Simulation summary

HSE12s+SOC run on palladium zirconium antimonide (PdZrSb2) (P4/nmm), (100)-oriented surface, 8.5 Å film (remark: doubtful: it includes the strain energy of another functional's geometry) finished: surface energy = 1.09 J/m2